First-principles data

With transition-state theory on r2SCAN+rVV10, we obtain for the reaction [C4H10N]* + MoO2Cl2 → Cl* + [C4H10N]MoO2Cl* at a full inhibitor layer of butylamine (bound by BuNH2 → C4H10N* + ½ H2; 5.9 per nm²) on bare (110) face of molybdenum (surface cell area 1.54 nm², p = 10 Pa) (remark: not checked against measurements; from a constrained structure, not a true saddle; the adsorbed precursor is ionized, so this holds only at about one per cell; the top may be a constrained point on the way into the layer; with estimated vibrations) a log10 of the prefactor of the reaction from the adsorbed state in s⁻¹ (400 °C) of 12.2 and a log10 of the rate constant of the reaction from the adsorbed state in s⁻¹ (400 °C) of -4.2.
Calculations on a surface Ga atom (bonded to 4 O, and to O of the adsorbate; 1.9 Å below the adsorbate-free surface's top heavy atom) beside intact adsorbed Si(OEt)4 on bare non-crystalline InGaZnO₄ (0.86 nm⁻² coverage) with r2SCAN ΔSCF on r2SCAN+rVV10 geometries (remark: its lab check passed, but had no case like this; one small patch, and a learned potential made the glass; its calibration, in a metal, may not carry over; at best metastable, as a reacted form is lower) yield a core-level Ga 2p3/2 binding energy (from the vacuum level of the adsorbate-free surface, calibrated to one measured line) of 1123.28 eV.
With r²SCAN, we obtain for the Sb_Al defect in aluminum arsenide (AlAs) a unpaired electrons (charge +2) of 0.0, a unpaired electrons (charge +1) of 1, a unpaired electrons (charge 0) of 0.0 and a local moment on the Sb atom (charge +1, in its PAW sphere) of 0.10 μB.
Calculations on the (101) surface of Pt2Si (I4/mmm) (outer planes as cut: Pt/Pt/Si/Pt at depths of 0.0/1.7/2.5/3.3 Å, axes: 4.0 × 4.0 × 6.0 Å) with RPBE//rev-vdW-DF2 (remark: not checked against measurements) yield a surface energy (at mid-range chemical potentials) of 2.08 J/m2.